Simulation summary

Calculations on a sheet of Bi2Te2Se [R-3m, #166] (layer count 3) with SevenNet-0+D3(BJ) (machine-learned potential) yield an energy of cleavage of 0.39 J m⁻².

Calculations on In_Ge (site 1 of 2) in Ge2SiN4 [Cc, #9] (site fraction 1/8) with mBJ yield a calculated widest DOS gap near the Fermi level E_F of 2.877 eV and a calculated energy gap between occupied and unoccupied states of 0.278 eV.